Simulation summary

r2SCAN, intrinsic part, bands filled at 300 K run on tetragonal HgZnPb2Sb4 in I-4 finished: spin Hall conductivity in r2SCAN = 163 ħ/e S/cm, spin Hall conductivity in r2SCAN with the spin along its own flow = 96 ħ/e S/cm
r2SCAN, intrinsic part, bands filled at 300 K run on tetragonal pentaniobium trisilicide (Nb5Si3) in I4/mcm finished: spin Hall conductivity in r2SCAN = -607 ħ/e S/cm
r2SCAN, intrinsic part, bands filled at 300 K run on InSn2Te3 in P-3m1 finished: spin Hall conductivity in r2SCAN = 44 ħ/e S/cm, spin Hall conductivity in r2SCAN with the spin along its own flow = 12 ħ/e S/cm
r2SCAN, intrinsic part, bands filled at 300 K run on CsCl-type LuRh finished: spin Hall conductivity in r2SCAN = 793 ħ/e S/cm, spin Hall conductivity in r2SCAN with the spin along its own flow = 0 ħ/e S/cm